Formula & System & Theory & Remark & Result \\
\hline
one Al atom on free-standing monolayer 1H-MoSe2 with a vacancy of one Mo and all its six Se neighbours & where it lands, in a periodic sheet of 74 atoms & r2SCAN+rVV10 & - & top filled electronic level, measured from the vacuum level on the side where the atom sits -5.45 eV; bottom empty electronic level, measured from the vacuum level on the side where the atom sits -5.19 eV \\
gaseous BF2(NH2) & name: aminodifluoroborane & PBE0-D3(BJ)//ωB97X-D3(BJ) & - & vertical ionization energy 11.40 eV \\
amorphous Al2O3 with 7.2 OH per nm² & reaction [C4H9O3P]H* + MoCl5 → [C4H9O3P]MoCl4* + HCl at a full inhibitor layer of butylphosphonic acid (bound by BuPO3H2 + OH* → PC4H10O3* + H2O; 5.4 per nm²), less one molecule per cell,, 1.11 nm² cell, gas at 10 Pa & transition-state theory on HSE06-D3(BJ)//r2SCAN+rVV10 & not checked against measurements; from a constrained structure, not a true saddle; one patch of a glass that a learned potential made; the reference layer relaxed to a lower form; the slab has a lower form; the true top may be higher; with estimated vibrations & Ea(from adsorbed state, 400 °C) in the Arrhenius rate law 0.91 eV; log10 of the rate constant from the adsorbed state in s⁻¹ at 400 °C 6.4; log10 of the reactive uptake coefficient at 400 °C -1.9 \\
interstitial O in amorphous InGaZnO4 & at a site where it rests at charge 0 as a peroxide ion, with O bonded to Ga at 1.91 Å, Ga at 2.08 Å, and O bonded to Zn at 2.00 Å, In at 2.17 Å & r²SCAN & a learned potential made the glass; not checked against measurements, and a related check on crystals missed; one site in one model; includes a lasting rearrangement of the glass & (-2/0) level relative to the valence band maximum 0.43 eV \\
aqueous half-reaction [Sb(OH)4(H2O)2]⁺ + 2 H⁺ + 2 e⁻ ⇌ [Sb(OH)2(H2O)2]⁺ + 2 H2O & - & LC-ωPBE-D3(BJ)/SMD//B3LYP-D4 with no outer waters & the same calculation in ωB97M-V/SMD missed its lab check; the method's mean absolute error on like measurements is 0.44 V & standard redox potential (vs. SHE) 0.78 V \\
nickel–antimony neutral-atom pair in isolation & lowest electronic state found, spin-unrestricted & scalar-relativistic r2SCAN & - & ⟨S²⟩(R = 0.3 Å) 0.75; ⟨S²⟩(R = 0.35 Å) 0.75; ⟨S²⟩(R = 0.4 Å) 0.75; ⟨S²⟩(R = 0.45 Å) 0.76; ⟨S²⟩(R = 0.5 Å) 0.76; ⟨S²⟩(R = 0.6 Å) 0.76 \\
clean Ru(0001) surface & surface Ru atom (bonded to 9 Ru, and to O and Al of the adsorbate; level with the adsorbate-free surface's top heavy atom) beside intact adsorbed AlMe2(OiPr), coverage 0.99 per nm² & PBEsol ΔSCF on r2SCAN+rVV10 geometries & its lab check passed, but had no case like this; at best metastable, as a reacted form is lower & Ru 3d5/2 core-level binding energy relative to EF (calibrated against one experimental peak) 279.87 eV; ruthenium 3d5/2 core-electron binding energy shift (ΔCEBE) from the same level in the substrate -0.12 eV \\
monoclinic P21/c ZrO₂ with 3.12% cation-site Mn doping and 1.56% of O sites vacant for charge compensation & stress-free, one quasi-random Zr31MnO63 cell & r2SCAN+rVV10 & - & ECN(Mn) 5.7; mean bond length at Mn sites 2.163 Å; ECN(Zr) 6.6; mean bond length at Zr sites 2.139 Å; ECN(O) 3.4; mean bond length at O sites 2.140 Å \\
rutile TiO2 with 2 N for O and 1 O vacancy in 16 formula units & lowest arrangement found, stress-free, space group Cm, the ideal rutile cell's axes a ≤ b, single domain at 0 K and fixed strain & r2SCAN+rVV10 with PBEsol's Born charges and ε∞ & this method missed its lab check; the cell is polar, so this may be a frozen ferroelectric's response; undoped rutile TiO2 comes out much too soft & smallest principal value of the zero-frequency dielectric tensor 118; intermediate principal value of the static permittivity tensor 128; ε_static (largest eigenvalue) 432 \\
single carbon atom on a suspended single-layer 1H-WS₂ membrane with one sulfur atom missing from its upper side & - & RPBE-D3(0) on r2SCAN+rVV10 geometries & barely checked against measurements & binding energy at the most stable site (relative to the free atom, positive if bound) 6.84 eV \\
gaseous Zn(NEt2)⁻ & singlet, anion of: (diethylamido)zinc & ωB97X-D3(BJ) & - & q_Hirshfeld(Zn) -0.36 e; Hirshfeld charge on the NEt2 ligand -0.64 e \\
AlMe2Cl adsorbed on amorphous Ta2O5 with 4.7 OH per nm² & coverage 0.79 per nm², intact & rev-vdW-DF2//r2SCAN+rVV10 & not checked against measurements; one small patch, and a learned potential made the glass; the surface is metastable, as it has a lower form & adsorption energy referenced to ½ [Me2AlCl]2 -1.22 eV \\